Calculated properties

Within DFT (LDA), TaRhCoZn (I-4m2) (at 5 GPa) is found to have a DOS within ~0.2 eV of EF of 0.362 states/eV per atom and a ⟨vF⟩ of 5.184 10⁵ m/s.
ScCuMnGe₂ (I-4m2) (on the lattice of YCuMnGe2) was studied in DFT-PBEsol, where its DOS within ~0.2 eV of EF equals 0.591 states/eV per atom, its spin polarisation in the vicinity of the Fermi level equals -26.37 % and its highest spin moment of any atom equals 2.787 Bohr magnetons.
Within r2SCAN+SOC, RuAgZn₂ (Fm-3m) is found to have a DOS within ~0.2 eV of EF of 0.333 states/eV per atom and a ⟨vF⟩ of 5.692 10⁵ m/s.
WFe₄ (I4/mmm) was studied in DFT-r2SCAN, where its DOS within ~0.2 eV of EF equals 0.638 states/eV per atom, its spin polarisation in the vicinity of the Fermi level equals 10.83 % and its highest spin moment of any atom equals 2.780 Bohr magnetons.